{"formula": "Si substituting for Al at the Σ3 (112)[1-10] symmetric tilt grain boundary in CsCl-type IrAl", "case": "most stable site, one solute atom per 0.88 nm²", "xc": "DFT-r2SCAN", "shortest Si-Ir distance from the solute [Å]": 2.51, "shortest Si-Al distance from the solute [Å]": 2.67, "Bader charge of the Si solute [e]": 1.07, "Voronoi volume of the Si solute [Å³]": 13.3}